First-principles data

formula  symmetry  case  method  remark  formation energy from the elements [eV per atom]
ZnSbP  R3m  -  HSE06 hybrid DFT  -  0.2
TaNbPt2Se6Te2  P3m1  1 + 1 superlattice  rVV10  -  -0.4
Ta-Ni compound TaNi  Pmma  -  AM05  -  -0.2
CsKCAs2  Cm  m/n superlattice, m = 3, n = 3  PET-OMAD-S (machine-learned potential)  -  0.1
Co-Pt compound Co3Pt  P4/mmm  -  r2SCAN meta-GGA  -  -0.1
Co-Pt-Al compound CoPt2Al2  Imm2  -  r2SCAN meta-GGA  -  -0.5
Sr-La-Rh compound SrLaRh  Cmcm  -  DFT (PBEsol)  -  -0.4
LiBaCaCuO4  Pmmm  m/n superlattice, m = 1, n = 1  RPA@r2SCAN  -  -2.1
NbSiC2  Pmc21  -  WC  doubtful: it includes the strain energy of another functional's geometry  0.1
Y10BC  P2/m  m/n superlattice, m = 1, n = 1  DFT (PBEsol)  -  0.0
Hf-Ni-Au-Al compound HfNiAuAl  P-3m1  -  r2SCAN-L  doubtful: it includes the strain energy of another functional's geometry  -0.5
Cr-In-Ga compound Cr8InGa  P4/m  m/n superlattice, m = 1, n = 1  r2SCAN+rVV10  not the ground state; doubtful: it includes the strain energy of another functional's geometry  0.3
tin bismuth selenide (SnBiSe3)  P21/m  -  MS-B86bl  doubtful: it includes the strain energy of another functional's geometry  -0.3
Ta-Ni compound Ta3Ni2  I4/mmm  -  r2SCAN meta-GGA  -  -0.2
In2BPBi2  I-4m2  -  DFT-LDA  -  0.4
FeCo2Pt2Pd3  I4mm  1 + 1 superlattice  MACE-MPA-0 (machine-learned potential)  -  0.0
D022 niobium trialuminide  I4/mmm  -  r2SCAN+SOC  doubtful: it includes the strain energy of another functional's geometry  -0.5
Ti-Nb-Pd-Al compound TiNbPd4Al2  P-3m1  m/n superlattice, m = 2, n = 2  r2SCAN meta-GGA  -  -0.6
Rh-Sn-Pb compound RhSnPb  Cmce  m/n superlattice, m = 1, n = 1  r2SCAN meta-GGA  -  -0.2
rubidium calcium magnesium antimonide (Rb2CaMgSb2)  P-4m2  -  r2SCAN meta-GGA  -  -0.9
calcium vanadium oxide (Ca2VO3)  P-3m1  -  r2SCAN+D3(BJ)  not the ground state; doubtful: it includes the strain energy of another functional's geometry  -2.9
Hf-Zr-Co-Ni compound HfZrCoNi  Amm2  -  RPA@r2SCAN  -  -0.4
InAl2GaAs2Sb2  P1  -  HSE06 hybrid DFT  -  -0.4
tantalum niobium telluride (Ta3Nb3Te2)  R32  m/n superlattice, m = 1, n = 1  SCAN  doubtful: it includes the strain energy of another functional's geometry  -0.1